Simulation summary

According to r2SCAN meta-GGA, K3Cr(O2)4 in I-42m has a formation energy of -1.27 eV per atom.
At the GGA-PBE level, PbNiZr half-Heusler shows a density of 9.76 g/cm³, an energy above competing phases of -46 meV/atom and a cohesive energy of 5.03 eV/atom.
According to r²SCAN+rVV10, KSbTeSe in Pm has a formation energy of -0.70 eV per atom.
At the a learned potential, in random cells that it relaxed and DFT didn't level, AlPtCoMn in F-43m (pair: Co Pt) shows an ordering energy by a learned potential, in cells that it relaxed and DFT didn't of 24 meV per atom.
According to spin-polarised G0W0@HSE06, Al2Fe3CoO8 in Imm2 (start: HSE06) has a margin from the conduction edge up to the lowest empty d level by G0W0 from HSE06 of 0.00 eV.
According to r²SCAN+U, Fe2Cr3O12 in Pbcn (element: Li) has a mean voltage of filling it with Li of 3.36 V and a capacity on filling it with Li of 15 mAh/g.
According to r2SCAN meta-GGA, NdLiO2 in P-4m2 has a volume of 12.9 Å³ per atom.
According to GGA-PBE, AlRbO2 in P212121 has a theoretical least direct gap of 3.87 eV.
At the r2SCAN meta-GGA level, Al2CaSe4 in I422 shows an electronic permittivity by r2SCAN of 5.45.
At the r²SCAN+U+rVV10 fit to orders, mean field level, pyrochlore Lu2V2O7 in Fd-3m shows a mean-field Curie temperature by the fit to orders of 86 K.
At the r²SCAN+rVV10 level, SnLiTeI in P4/mmm shows a theoretical band gap of 0.31 eV.
According to r²SCAN+rVV10, ReNbO4Br4 in C2 has a magnetic moment of 0.00 μB per atom.